crystal  case  functional  result
o-Hf$_{0.5}$Zr$_{0.5}$O$_{2}$ (Pca2₁, polar)  (001) film, +2% biaxial strain, one Hf$_{16}$Zr$_{16}$O$_{64}$ SQS  r2SCAN+rVV10  mean Bader charge of Hf 2.74 e; mean Bader charge of Zr 2.69 e; mean Bader charge of O -1.36 e
HfO$_{2}$ with the tetragonal P42/nmc structure  pinned to the (101) surface mesh of the polar phase at +1% biaxial strain, own lowest-energy film orientation  r2SCAN+rVV10  mean Bader charge of Hf 2.74 e; mean Bader charge of O -1.37 e